Formula	Space group	Case	Theory	Remark	Result
reaction Mo((CH3)3CN)2* + O* → Mo(CH3C(CH2)(CH3)N)((CH3)3CN)* + OH* on Mo(321)	-	-	rev-vdW-DF2	this method missed its lab check	transition-state energy relative to the separately adsorbed reactants 1.15 eV
(101) surface of α-cristobalite SiO2 with a single-silanol density of 4.9 nm⁻²	-	C atom (in C4H10AlO; bonded to 3 H and C; one of 2 alike) of the adsorbed product of the step O-H* + AlMe2(OiPr) → O-AlMe(OiPr)* + CH4, coverage 0.61 per nm²	HSE06 ΔSCF on r2SCAN+rVV10 geometries	not checked against measurements; the product may have lower forms	ΔEB(C 1s) vs. C bonded to 3 H and C in AlMe2(OiPr)(g) -0.42 eV
gas-phase reaction Nb(OtBu)5 → Nb(OtBu)4 + OtBu	-	-	a collision-limit estimate on r2SCAN-D4//PBE0-D3(BJ)	not checked against measurements	upper-limit estimate of log10(k∞ / s⁻¹) at T = 200 °C -17.8; upper-limit estimate of log10(k∞ / s⁻¹) at T = 300 °C -11.1; upper-limit estimate of log10(k∞ / s⁻¹) at T = 400 °C -6.5
free pair of neutral sodium and arsenic atoms	-	lowest electronic state found, head-on collision, by centre-of-mass energy	scalar-relativistic r2SCAN	not checked against measurements	classical turning point at 1000 eV 0.4484 angstrom; classical turning point at 3000 eV 0.2957 angstrom
gaseous Zn(dmp)2	-	dmp: 3-dimethylaminopropyl	PBE0-D3(BJ)	-	Zn-C internuclear separation (center-ligand) 1.984 angstrom; Zn-N internuclear separation (center-ligand) 2.370 angstrom; IAO charge on the central Zn 1.24 e; central-atom Zn charge from Bader charge analysis 0.87 e
amorphous 10:1:1 indium-gallium-zinc oxide	-	O atom (neighbours In at 2.13 Å (which has 5 O), In at 2.15 Å (6 O), In at 2.19 Å (5 O), Zn at 2.24 Å (4 O)), defect-free, quenched sample 2	LAK ΔSCF on r2SCAN geometries	not checked against measurements; a learned potential made the glass	O 1s core-level binding energy shift relative to the O average in the defect-free film 0.19 eV
elementary step AlCl2F* → AlCl2* + F* on the Al-terminated (110) surface of γ-TiAl	-	-	r2SCAN+rVV10//rev-vdW-DF2	this method puts whole depositions too far uphill; the slab's lower magnetic state isn't used	ΔEr (each adsorbed species calculated separately) 0.49 eV
amorphous 3:1:1 indium-gallium-zinc oxide	-	O atom (bonded to 3 In and 1 Ga at 1.94 to 2.30 Å), defect-free, quenched sample 2	r²SCAN	such values missed their lab check; a learned potential made the glass	NQCC C_Q for ¹⁷O 2.14 MHz; asymmetry parameter of the nuclear quadrupole interaction 0.81
alpha-Al2O3	-	Ni at an interstitial site (Ni_i), charge +2, 2 unpaired electrons, no free-carrier scattering, 1e20 defects/cm³	r2SCAN + T-matrix and Boltzmann transport	this method missed its lab check on dopants that give free carriers; the defect's scattering is probably a little low; leaves out scattering by the defect's spin or reorientation	average phonon-defect relaxation rate 1/τ at 2 THz, force-constant change only 0.77 ns⁻¹; average phonon-defect relaxation rate 1/τ at 3 THz, force-constant change only 4.0 ns⁻¹; average phonon-defect relaxation rate 1/τ at 4 THz, force-constant change only 13 ns⁻¹; average phonon-defect relaxation rate 1/τ at 6 THz, force-constant change only 92 ns⁻¹; average phonon-defect relaxation rate 1/τ at 8 THz, force-constant change only 170 ns⁻¹; average phonon-defect relaxation rate 1/τ at 12 THz, force-constant change only 190 ns⁻¹
slab model of the orthorhombic Pbcn Hf0.5Zr0.5O2 (100) surface (free-standing, 5 cation layers)	-	indexed on a 4.9 × 5.7 × 5.2 Å cell, Hf and Zr in alternate planes, bare	one-shot HSE06 on r2SCAN+rVV10 orbitals and geometries	not checked against measurements; the k-mesh can miss a band edge	E_vac − E_CBM(bulk) averaged over both faces 2.29 eV
bond scission of adsorbed N(CH3)2 that gives CH3NCH2* and H* on rhodium (111)	-	-	rev-vdW-DF2	this method missed its lab check	activation barrier relative to the adsorbed reactant 0.45 eV
gas-phase dissociative ionization e⁻ + nPrCHO → nPr⁺ (rearranged) + HCO + 2 e⁻	-	parent molecule: butanal	CCSD(T)//ωB97X-D3(BJ)	-	thermochemical threshold at 0 K 10.81 eV
La3Te4	I-43d	r2SCAN structure	LAK	without dispersion, so weakly bound layers or chains may lie too far apart	ρ₀λ figure of merit in the constant-mean-free-path approximation 29.2 ×10⁻¹⁶ Ω m²
the reaction TiHBr3* + H* → TiBr3* + H2* on Al-terminated Al3Ti(110)	-	-	harmonic transition-state theory on rev-vdW-DF2	this method missed its lab check on barriers; the program warned about an electronic state; the saddle is only one stage's, and another may be higher; DFT didn't follow the whole path	log10 of the reverse rate constant in s⁻¹ at 300 °C, per site at unit coverages 6.8
Mg at the Σ11 [1-10] symmetric tilt grain boundary with (113) boundary plane in fcc Ir	-	1.17 solute atoms per nm²	r²SCAN	this method missed its lab check	segregation energy at the most stable site, relative to the most stable site in bulk Ir (negative = bound) -0.21 eV
decomposition of adsorbed CH3NC(CH3)(O)NCH3 to adsorbed CH3NC(CH3)O and adsorbed CH3N on the Ni(111) surface	-	-	optB88-vdW//rev-vdW-DF2	not checked against measurements	ΔEr (each adsorbed species calculated separately) -1.77 eV